According to r2SCAN+rVV10, Fm-3m Ag(100) on 4H SiC(10-10) has a minimum atom–atom distance between film and substrate of 2.19 angstrom and an interfacial dipole of -0.85 eV.
According to r2SCAN+rVV10, a film of AuSn (101̄0) [P6₃/mmc] on Gd₂Ti₂O₇ (110) [Fd3̄m] has a minimum atom–atom distance between film and substrate of 2.08 angstrom and an interfacial dipole of 1.28 eV.